At the PBEsol on HSE06 geometries level, the point defect Fe_Si in 3C-silicon carbide (3C polytype, charge +2, spin 1, about Td symmetry, nucleus: Si with 4 C at 1.88 to 1.90 Å, 6.17 Å from the atom with the most spin, mean of 12 alike) (remark: may be spin-contaminated; the isotropic part lacks core polarization) shows an isotropic hyperfine interaction with the ²⁹Si nucleus of -0.44 MHz and an axial component b of the ²⁹Si hyperfine tensor (A∥ = a + 2b) of -0.14 MHz.